Calculated properties

Calculations on the Ba-Pt-Sn-Bi compound Ba₂Pt₄Sn₃Bi (space group P-4m2) with DFT-LDA yield a density of states within about 0.2 eV of the Fermi energy of 0.502 states/eV per atom.